Simulation summary

diplatinum silicide [I4/mmm, tetragonal], C interstitial defect (C(i)); r²SCAN (remark: not checked against measurements; a host atom left its site as it relaxed); formation energy relative to the most stable C site in the extreme Pt-rich limit, where a native defect has zero formation energy: 0.95 eV; formation energy relative to the most stable C site in the extreme Si-rich limit, where a native defect has zero formation energy: 0.95 eV; defect formation energy relative to the lowest-energy C site, with chemical potentials halfway between their extremes: 0.19 eV
cobalt disilicide [Fm-3m, cubic], C interstitial defect (C(i)), after kicking one cobalt atom out of its site; r²SCAN (remark: not checked against measurements); formation energy relative to the most stable C site in the extreme Co-rich limit, where a native defect has zero formation energy: 0.40 eV; formation energy relative to the most stable C site in the extreme Si-rich limit, where a native defect has zero formation energy: 1.34 eV; defect formation energy relative to the lowest-energy C site, with chemical potentials halfway between their extremes: 0.87 eV
platinum dialuminide [Fm-3m, cubic], C interstitial defect (C(i)); r²SCAN (remark: not checked against measurements; a host atom left its site as it relaxed); formation energy relative to the most stable C site in the extreme Pt-rich limit, where a native defect has zero formation energy: 0.31 eV; formation energy relative to the most stable C site in the extreme Al-rich limit, where a native defect has zero formation energy: 1.79 eV; defect formation energy relative to the lowest-energy C site, with chemical potentials halfway between their extremes: 1.05 eV
ruthenium monosilicide [Pm-3m, cubic], substitutional C (C_Si) in the off-centre configuration; r²SCAN (remark: not checked against measurements); formation energy relative to the most stable C site in the extreme Ru-rich limit, where a native defect has zero formation energy: 0.00 eV; formation energy relative to the most stable C site in the extreme Si-rich limit, where a native defect has zero formation energy: 0.92 eV; defect formation energy relative to the lowest-energy C site, with chemical potentials halfway between their extremes: 0.19 eV